Simulation summary

ZrTi2V (space group P4/mmm)
functional: r²SCAN
shortest Ti–V bond length: 2.75 angstrom
shortest Zr–Ti bond length: 3.02 angstrom

monoclinic Sc5MoN6 (scandium molybdenum nitride) (space group C2/m, monoclinic)
functional: r²SCAN
shortest Mo–N bond length: 2.21 angstrom
shortest Sc–N bond length: 2.22 angstrom

tetragonal Nb2WCr intermetallic (space group P4/mmm, tetragonal)
functional: r²SCAN
shortest Nb–Cr bond length: 2.75 angstrom
shortest Nb–W bond length: 2.75 angstrom

cubic CaYAl4 intermetallic (space group F-43m, cubic)
functional: r²SCAN
nearest-neighbour Al–Al distance: 2.79 angstrom
shortest Ca–Al bond length: 3.28 angstrom
shortest Y–Al bond length: 3.28 angstrom

monoclinic Pd8InGe2 (palladium indium germanide) (space group C2/m, monoclinic)
functional: r²SCAN
shortest Pd–Ge bond length: 2.42 angstrom
shortest Pd–In bond length: 2.66 angstrom

orthorhombic Ca6In5Ga intermetallic (space group Cmmm, orthorhombic)
functional: r²SCAN
shortest Ca–Ga bond length: 3.23 angstrom
shortest Ca–In bond length: 3.26 angstrom

tetragonal Ba8As5H (space group I-4, tetragonal)
functional: r2SCAN+rVV10
shortest Ba–As bond length: 3.21 angstrom
shortest Ba–H bond length: 3.29 angstrom

monoclinic Tl2ZnPu3O12 (thallium zinc plutonium oxide) (space group C2/m, monoclinic)
functional: r²SCAN
shortest Pu–O bond length: 1.84 angstrom
shortest Zn–O bond length: 2.05 angstrom
shortest Tl–O bond length: 2.83 angstrom

cubic Sc2RhGa intermetallic (space group Fm-3m, cubic)
functional: r²SCAN
shortest Sc–Ga bond length: 2.84 angstrom
shortest Sc–Rh bond length: 2.84 angstrom

monoclinic BaPd8P2 (barium palladium phosphide) (space group C2/m, monoclinic)
functional: r²SCAN
shortest Pd–P bond length: 2.26 angstrom
shortest Ba–Pd bond length: 3.26 angstrom

GdNb6Cl18 (space group R-3)
functional: r2SCAN+rVV10
shortest Nb–Cl bond length: 2.44 angstrom
shortest Gd–Cl bond length: 2.67 angstrom

W2OF8 (space group P2/c)
functional: r2SCAN+U+rVV10
shortest W–O bond length: 1.78 angstrom
shortest W–F bond length: 1.81 angstrom